First-principles data

Cd2SeS (space group Cmmm) by r2SCAN meta-GGA -> shear modulus (Hill average) 11.05 GPa, Young's modulus (Hill average) 30.95 GPa, energy of mixing from CdSe and CdS in the P42/mnm structure 2.580 meV/atom, Poisson's ratio (Hill average) 0.400, longitudinal speed of sound in a polycrystal 3.681 km/s, transverse speed of sound in a polycrystal 1.504 km/s
Hf3Co4Ge2Si2 (space group Immm, #71), neutral vacant germanium site, 33-atom supercell, referenced to the pure elements by DFT (PBEsol) -> defect formation energy 3.0 eV
ScAg4 (space group I4/m, #87), (110) surface, t_film = 9.2 Å by HSE03 -> density of states within about 0.2 eV of the Fermi level 0.479 states/eV per atom
Hf6CN2 (space group P-31m, #162), (11-20) surface, t_film = 11.1 Å by r2SCAN+SOC -> work function 3.4 eV
La6AlSb2 (space group P-62m, #189), (10-10) surface, t_film = 22.0 Å by HSE06 hybrid DFT -> density of states within about 0.2 eV of the Fermi level 1.077 states/eV per atom
NiCl2 (space group P63mc), sheet, 2 layers by DFT-LDA -> electron affinity 5.6 eV
Y4AsSe3 (space group Cmmm, #65), sulfur-on-selenium substitution (site 1 of 2), substitution level 1/12 by DFT (PBEsol) -> density of states within about 0.4 eV of the Fermi level 0.407 states/eV per atom
Sc2Zn2Sn (space group C2/m, #12) by PET-OMat-S (machine-learned potential) -> volume 20 Å³ per atom
NaAlSi (space group P4/nmm, #129), neutral aluminum antisite on the sodium site, supercell size: 24 atoms by DFT (PBEsol) -> density of states within about 0.4 eV of the Fermi level 0.213 states/eV per atom
BaWO4 (space group P2_1/m, #11), (001) surface, t_film = 14.6 Å by DFT (PBEsol) -> surface energy 0.3 J/m²
Sr2Ni3AuSb4 (space group C222, #21), arsenic-on-antimony substitution (site 1 of 3), substitution level 1/12 by optB88-vdW -> density of states within about 0.4 eV of the Fermi level 0.507 states/eV per atom
Zr2TiSi2 (space group P4/mbm, #127), (100) surface, t_film = 6.8 Å by r2SCAN meta-GGA -> density of states within about 0.2 eV of the Fermi level 1.184 states/eV per atom
Zn2Si2P3As (space group C2, #5), antimony-on-arsenic substitution, substitution level 1/4 by r2SCAN meta-GGA -> substitution energy 1.0 eV
ZrVO4F (space group C2/m, #12), neutral vacant fluorine site, supercell size: 28 atoms by DFT (PBEsol) -> net spin moment of the cell 0.985 μB, largest spin moment on one atom 0.230 μB
Ir12NiRu3 (space group Immm) by PET-OMat-S (machine-learned potential) -> shear modulus (Hill average) 200.6 GPa, Young's modulus (Hill average) 497.9 GPa, highest zone-centre vibration of the computed cell 213.4 cm⁻¹, energy of mixing from Ir3Ni and Ir3Ru in the I4/mmm structure 4.688 meV/atom, Poisson's ratio (Hill average) 0.241, longitudinal speed of sound in a polycrystal 5.484 km/s
Y2AlN3 (space group C2/m) by DD-r2SCANH -> computed band gap 1.8 eV
La3Rh7Au2 (space group C2/m, #12) by r2SCAN meta-GGA -> density of states within about 0.4 eV of the Fermi level 0.731 states/eV per atom
Mo3VS3Se5 (space group P3m1, #156), antimony-on-selenium substitution (site 4 of 5), substitution level 1/15 by r2SCAN meta-GGA (remark: doubtful: it includes the strain energy of another functional's geometry) -> substitution energy 2.2 eV
CsRbPdSe2 (space group Imm2) by HSE06 hybrid DFT -> volume 31 Å³ per atom
RhCo2 (space group P4/nmm, #129), (100) surface, t_film = 3.9 Å by PBEsol+DMFT -> largest lasting moment of a d shell in the paramagnet 1.374 μB, largest instantaneous moment of a d shell 1.822 μB, mass enhancement of the quasiparticles 3.313
Al4HfZr2C6 (space group R-3m, #166) by DFT (PBEsol) -> volume 12 Å³ per atom
CeO (space group Fm-3m), (110) surface, 12.2 Å film by SevenNet-l3i5 (machine-learned potential) -> surface energy 1.3 J/m²
CoSi (space group Pnma), (100) surface, 7.9 Å film by HSE06 hybrid DFT -> density of states within about 0.2 eV of the Fermi level 0.248 states/eV per atom, spin polarisation near the Fermi level 42.96 %, largest spin moment on one atom 1.632 μB
HfZrTiNi4As2P2 (space group Pm, #6) by r2SCAN meta-GGA -> density 7.882 g/cm³, mean distance to the nearest neighbour 2.390 Å, lattice constant a 6.173 Å, lattice constant b 3.693 Å, lattice constant c 7.064 Å, β of the conventional cell 90.85 °
chalcopyrite CuAlS2, palladium-on-aluminum substitution, substitution level 1/8 by optB88-vdW (remark: doubtful: it includes the strain energy of another functional's geometry) -> substitution energy 3.5 eV
US2O9 (space group P-1, #2), neutral copper interstitial, 24-atom supercell, referenced to the pure elements by r2SCAN meta-GGA -> defect formation energy 0.4 eV
FePt12In3 (space group P4/mmm, #123), neutral iron antisite on the platinum site (site 4 of 5), supercell size: 32 atoms by r2SCAN meta-GGA -> mean outward shift of the defect site's first shell of neighbours -0.019 Å, largest shift of a host atom 0.101 Å
ZrNi2Si (space group P6_3/mmc, #194), (10-10) surface, t_film = 3.4 Å by BEEF-vdW (remark: doubtful: it includes the strain energy of another functional's geometry) -> surface energy 2.5 J/m²
La10N2O4Se7S (space group Cm) by r2SCAN meta-GGA -> energy of formation -2.8 eV per atom
Mg3AgIn (space group Pm-3m, #221), neutral vacant silver site, supercell size: 30 atoms by HSE06 hybrid DFT -> density of states within about 0.4 eV of the Fermi level 0.295 states/eV per atom
Hf2Sn (space group I4/mmm, #139), (001) surface, t_film = 4.8 Å by DFT (PBEsol) -> density of states within about 0.2 eV of the Fermi level 1.466 states/eV per atom
NaTaN2 (space group I-42d, #122), (110) surface, t_film = 11.3 Å by DFT-LDA -> ionization potential 4.2 eV